First-principles data

When orthorhombic Ag2GeMgS2Se2 (Fmm2, orthorhombic) is calculated with DFT (PBEsol) (remark: doubtful), the orientationally averaged effective hole mass (harmonic average) is 0.201 mₑ.
We ran GFN1-xTB (tight binding) on monoclinic ordered InAs0.25P0.75 (Cm, monoclinic) and found that its G_VRH is 22.28 GPa, its E_VRH is 59.85 GPa, its isotropic Poisson ratio (VRH) is 0.343, its empirically predicted hardness HV is 3.364 GPa, its polycrystalline longitudinal sound velocity is 4.395 km s⁻¹ and its polycrystalline transverse sound velocity is 2.147 km s⁻¹.